Calculated properties

Formula  Space group  Case  Functional  Theoretical band gap [eV]
tetragonal ScTi2Ru3  P4/mmm  (101)-oriented surface, 11.7 Å thick film  HISS  0.0